DFT results

a-InGaZnO<sub>4</sub> (cooling rate 270 K/ps), Zn atom (neighbours O at 1.91, 1.91, 1.97 and 2.05 Å; nearest metal In at 2.93 Å), defect-free quenched configuration #4
functional: DFT-r2SCAN
remark: not checked against measurements; a learned potential made the glass
initial-state Zn 1s core-level binding energy shift relative to the Zn average in the defect-free film: -0.08 eV